Simulation summary

r²SCAN+rVV10 gives one S atom on free-standing monolayer h-BN with a four-atom hole (one N and its three neighbours) whose 6 rim atoms are replaced by O (remark: a lower path may be missing; the atom probably desorbs more easily than it passes) a ZPE correction to the penetration barrier, from the adsorbed state of 0.02 eV.